BAs (F-43m), constant hydrostatic P = −2 GPa, (111)[11-2] shear, other σ_ij relaxed, stress and strain referenced to the state under P alone by r2SCAN (remark: not checked against measurements; another distortion may set in much earlier) → ideal shear strength τ_max (first peak of true stress vs. strain) 20.8 GPa, γ_eng at τ_peak 42 %
gallium antimonide (GaSb) (F-43m), constant hydrostatic P = −2 GPa, (111)[11-2] shear, other σ_ij relaxed, stress and strain referenced to the state under P alone by PBEsol (remark: not checked against measurements) → ideal shear strength τ_max (first peak of true stress vs. strain) 3.41 GPa, γ_eng at τ_peak 28 %
indium phosphide (InP) (F-43m), ordered alloy with antimony at a site fraction x = 1/8 on the phosphorus sublattice, charge-neutral In8P7Sb cell with F-43m symmetry, sheared on the (111) plane in the [11-2] direction, remaining stresses relaxed to zero by RPBE (remark: not checked against measurements; earlier instabilities weren't tested) → ideal shear strength τ_max (first peak of true stress vs. strain) 3.69 GPa, γ_eng at τ_peak 31.5 %, relative change in ideal shear strength τ_max vs. the pure host -16.3 %
indium antimonide (InSb) (F-43m), shear plane (111), shear direction [-1-12], remaining stresses zero by HSE06 on r2SCAN geometries (remark: the same calculation in r2SCAN missed its lab check) → ideal shear strength (estimated at the r2SCAN peak strain) 5.19 GPa
titanium boride (TiB2) (P6/mmm), AlB2-type crystal, [1-100] shear loading on (0001), cell otherwise free to relax by RPBE (remark: the same calculation in r2SCAN missed its lab check) → ideal shear strength τ_max (first peak of true stress vs. strain) 42.6 GPa
Si2N2O (Cmc2_1), Si2N2O-type (a > b > c), shear in the [010] direction on the (001) plane, remaining stresses relaxed to zero by PBEsol (remark: the same calculation in r2SCAN missed its lab check) → ideal shear strength τ_max (first peak of true stress vs. strain) 21.0 GPa